Simulation summary

We ran diffusion Monte Carlo on cohesion (with LDA's fixed nodes, against r2SCAN) on anatase-type ZrO2 (No. 141) and found that its correction by diffusion Monte Carlo to the cohesive energy is 0.10 eV per atom.